DFT results

DFT-PBEsol run on NiAg [R-3m] finished: magnetization M = 0.16 μ_B/atom
DFT-PBE run on LuCoSi (lutetium cobalt silicide) [No. 62] finished: magnetization M = 0.00 μ_B/atom
vdW-DF2 run on W-Fe-Zn-Sn compound W2Fe4ZnSn [No. 166], spins alternating (10-10) planes finished: magnetization M = 0.00 μ_B/atom
DFT-PBE run on FeCu2GeS4 [No. 121] (remark: not the ground state) finished: magnetization M = 0.49 μ_B/atom
WC run on CdV2Se4 (cadmium vanadium selenide) [No. 227], on the lattice of CdCr2Se4 finished: magnetization M = 0.57 μ_B/atom
SCAN run on Ru-Fe-Ni compound RuFe2Ni [No. 123], on the lattice of RuFe2Pt finished: magnetization M = 2.04 μ_B/atom
DFT-PBEsol run on Fe-Al compound Fe2Al [No. 65] finished: magnetization M = 0.00 μ_B/atom
DFT-PBEsol run on iron monoantimonide [No. 63], +0.5% biaxial strain in the (001) plane finished: magnetization M = 0.00 μ_B/atom
DFT-PBE run on Co2SiO4 [Fd-3m], -0.5% biaxial strain in the (001) plane finished: magnetization M = 0.86 μ_B/atom
DFT-PBE run on Co-Cu-Al compound CoCu3Al4 [No. 156] finished: magnetization M = 0.13 μ_B/atom
PBE+U run on Li4ScCo3O8 [R-3m] finished: magnetization M = 0.00 μ_B/atom
LAK run on Ti-Pt-Al compound TiPtAl2 [No. 225], +1% uniaxial strain along [110] finished: magnetization M = 0.56 μ_B/atom